crystal & symmetry & system & method & remark & result \\
\hline
Cd$_{4}$HgSeTe$_{4}$ & Cm & zinc-on-cadmium substitution (ZnCd) (site 4 of 4), substituted fraction x = 1/12 & r²SCAN+D3(BJ)-ATM & - & energy of substitution -0.01 eV \\
AlPt$_{2}$ & Pnma & tin-on-aluminum substitution (SnAl), substituted fraction x = 1/8 & DFT-r2SCAN & - & unit-cell parameter a 5.464 angstrom; unit-cell edge length b 4.087 angstrom; c 8.016 angstrom; mean dopant–neighbour distance over the 10 closest atoms 2.755 angstrom; lattice volume change on a per-atom basis 2.252 % \\
ZrMoN2 & Pnma & C substituting for N (next to 3 Mo and 3 Zr), 1 in 16 & DFT-PBEsol & - & electronic DOS in a window of about ±0.4 eV centered on the Fermi energy 0.290 states/eV per atom \\
Ca$_{5}$Zn$_{3}$ & Fmmm & silver-on-zinc substitution (AgZn) (site 2 of 3), substituted fraction x = 1/12 & AM05 & - & electronic DOS in a window of about ±0.4 eV centered on the Fermi energy 0.888 states/eV per atom \\
V2MnCo9 & P4/mmm & neutral Co-on-Mn antisite, 48-atom cell & DFT-r2SCAN & doubtful & average outward displacement of the defect's nearest neighbors -0.048 angstrom; maximum atomic displacement in the host lattice 0.052 angstrom \\
NiAs-type NbS & P63/mmc & - & GFN1-xTB (tight binding) & - & electronic DOS in a window of about ±0.4 eV centered on the Fermi energy 1.748 states/eV per atom \\
Pt$_{5}$Ti & Cmmm & (100)-oriented surface, 3.9 Å thick film & DFT-HSE06 & - & theoretical bandgap energy 0.00 eV \\
Sr7Bi3O2 & I4/mmm & neutral O vacancy, 24-atom cell & DFT-r2SCAN & - & electronic DOS in a window of about ±0.4 eV centered on the Fermi energy 0.511 states/eV per atom \\
GaInTe$_{3}$ & P2$_{1}$/c & (001)-oriented surface, 11.0 Å thick film & PET-OMAD-S (machine-learned potential) & - & E$_{surf}$ 0.30 J/m2 \\
Pd$_{4}$Si$_{4}$Sr & - & (100) thin film, ~8 Å thick, indexed on the ordered crystal's axes, outermost Pd replaced by Pt & SG4 & - & electronic DOS in a window of about ±0.2 eV centered on the Fermi energy 0.351 states/eV per atom \\
Cu8Se & I4/mmm & (100) surface, 15.6 Å film & DFT-PBEsol & doubtful & electronic DOS in a window of about ±0.2 eV centered on the Fermi energy 0.312 states/eV per atom \\
ordered In$_{0.2}$Al$_{0.8}$N & I$\bar{4}$ & - & MGGAC & doubtful & m$_{h}$* (harmonic average over directions) 0.688 m0 \\